Calculated properties

compound  system  functional  remark  ¹⁷O quadrupole coupling C_Q (eQV_zz/h) [MHz]
amorphous Ga-Zn oxide (Ga:Zn = 1:2)  O atom (bonded to 2 Ga and 1 Zn at 1.84 to 1.95 Å) (the higher in coupling of 2 such), defect-free, quenched sample 4  r²SCAN with semicore states  such values missed their lab check; a learned potential made the glass  6.30
amorphous InGaZnO_x (In/Ga/Zn molar ratio 4/1/1)  O atom (bonded to 1 In, 1 Ga and 1 Zn; to 2 In, 1 Ga and 1 Zn without the defect; 1.93 Å from the defect) at an O vacancy with one H 3.2 Å away (charge -1; as H on metal; the missing O was bonded to 2 In, 1 Ga and 1 Zn; the metals nearest to the vacant site are Ga at 1.5 Å, In at 1.9 Å, In at 2.1 Å, Ga at 3.7 Å and In at 3.8 Å)  LAK on r²SCAN geometries  such values missed their lab check; a learned potential made the glass; it may ionize in a larger cell; metals trap two of the electrons, and in HSE06 such forms are almost never as stable as charge +1; includes a lasting rearrangement of the glass  5.40
amorphous In-Ga oxide (In:Ga = 2:1)  O atom (bonded to 3 In and 1 Ga at 1.97 to 2.27 Å), defect-free, quenched sample 7  LAK on r²SCAN geometries  such values missed their lab check; a learned potential made the glass  3.12
a-In-Zn-O (cation ratio In:Zn = 1:5)  O atom (bonded to 4 Zn; 3.30 Å from the defect) at an O vacancy holding one H (charge -1; as H on metal; the missing O was bonded to 1 In and 3 Zn; nearest metals Zn at 1.6 Å, Zn at 1.9 Å, In at 2.1 Å, Zn at 2.5 Å and Zn at 3.1 Å)  HSE06 on r²SCAN geometries  such values missed their lab check; a learned potential made the glass; it may ionize in a larger cell; metals trap two of the electrons, and in HSE06 such forms are almost never as stable as charge +1; the sign means little, as η is near 1  -1.97